Computed values

## NaPt2S3 (sodium platinum sulfide) [R-3m]
PBEsol results
lowest optical phonon at the zone centre (negative if imaginary): 64.28 cm⁻¹